| formula | space group | case | theory | result |
|---|---|---|---|---|
| BaAg2Pd | Cmcm | -1.6% isotropic strain within the (100) plane | PET-MAD-S 1.6 (machine-learned potential) | volume 24 Å³/atom |
| Hf3NbC2Si2 | P3m1 | - | PBEsol+DMFT | calculated band gap 0.0 eV |